A Zr dopant on an Al site neighboring a Ca dopant on an Al site in α-Al2O3 (space group R-3c) (charge -1, spin 1/2, about C3 symmetry, nucleus: O with 3 Al at 1.82 to 1.97 Å and 1 Zr at 2.08 Å, 2.08 Å from the atom with the most spin, mean of 3 alike) was studied in r2SCAN on HSE06 geometries (remark: the sign means little, as η is near 1), where its nuclear quadrupole coupling constant of ¹⁷O equals 2.68 MHz. Within r2SCAN on HSE06 geometries, a Ta dopant on a Hf site neighboring a Ga dopant on a Hf site in HfZrO4 (space group Pc) (polar orthorhombic phase, Hf and Zr in alternate (001) planes, charge -1, spin 1/2, about C1 symmetry, nucleus: O with 1 Ta at 2.04 Å, 1 Zr at 2.13 Å and 1 Hf at 2.15 Å, 2.04 Å from the atom with the most spin) is found to have a nuclear quadrupole coupling constant of ¹⁷O of 2.35 MHz and a spin density integrated over the atom's Voronoi cell of 0.040 electrons. The O vacancy neighboring a Mg dopant on a Hf site in ferroelectric orthorhombic HfO2 (charge +1, spin 1/2, on the O site with 3 Hf at a mean 2.10 Å, about C1 symmetry, nucleus: O with 4 Hf at 2.14 to 2.21 Å, 2.69 Å from the atom with the most spin) was studied in r2SCAN on HSE06 geometries (remark: this charge is never the stable one; the electron may be partly the host's own), where its nuclear quadrupole coupling constant of ¹⁷O equals -1.82 MHz and its spin density integrated over the atom's Voronoi cell equals 0.025 electrons. Within r2SCAN on HSE06 geometries, an In dopant on a Sn site in cassiterite (SnO2) (charge 0, spin 1/2, about Cs symmetry, nucleus: O with 2 Sn at 2.15 to 2.17 Å and 1 In at 2.29 Å, with the most spin) is found to have a nuclear quadrupole coupling constant of ¹⁷O of -7.55 MHz and a spin density integrated over the atom's Voronoi cell of 0.625 electrons. Within r2SCAN on HSE06 geometries, a Nb dopant on a Zr site in monoclinic ZrO2 (space group P21/c) (charge 0, spin 1/2, about C1 symmetry, nucleus: O with 3 Zr at 2.16 to 2.28 Å and 1 Nb at 2.17 Å, 2.17 Å from the atom with the most spin) is found to have a nuclear quadrupole coupling constant of ¹⁷O of -1.06 MHz and a spin density integrated over the atom's Voronoi cell of 0.032 electrons. Within DD-PBE0 on HSE06 geometries, the O vacancy neighboring a F dopant on an O site in hafnon (HfSiO4) (charge -2, spin 1/2, about Cs symmetry, nucleus: O with 1 Si at 1.75 Å and 2 Hf at 2.08 to 2.20 Å, 3.91 Å from the atom with the most spin, mean of 2 alike) (remark: the sign means little, as η is near 1) is found to have a nuclear quadrupole coupling constant of ¹⁷O of -3.05 MHz. Within r2SCAN on HSE06 geometries, interstitial H neighboring the Ge vacancy in alpha-quartz GeO2 (charge 0, spin 1/2, about C1 symmetry, nucleus: O with 1 O at 1.45 Å and 1 Ge at 1.81 Å, part of the defect, 2.93 Å from the atom with the most spin) is found to have a nuclear quadrupole coupling constant of ¹⁷O of -18.1 MHz and a spin density integrated over the atom's Voronoi cell of 0.000 electrons. Within r2SCAN on HSE06 geometries, a Li dopant on a Mg site neighboring a Ga dopant on a Mg site in MgO (charge +1, spin 1/2, about Cs symmetry, nucleus: O with 1 Ga at 1.99 Å, 4 Mg at 2.08 to 2.18 Å and 1 Li at 2.18 Å, 3.0 Å from the atom with the most spin, mean of 2 alike) (remark: HSE06, which gave the structure, may spread the hole too far) is found to have a nuclear quadrupole coupling constant of ¹⁷O of -2.81 MHz and a spin density integrated over the atom's Voronoi cell of 0.021 electrons. Within PBEsol on HSE06 geometries, a F dopant on an O site neighboring a F dopant on an O site in ZrSiO4 (space group I41/amd) (charge +1, spin 1/2, about C2 symmetry, nucleus: O with 1 Si at 1.61 Å and 2 Zr at 2.14 to 2.20 Å, 2.14 Å from the atom with the most spin, mean of 2 alike) (remark: this charge is never the stable one; the sign means little, as η is near 1) is found to have a nuclear quadrupole coupling constant of ¹⁷O of -2.58 MHz.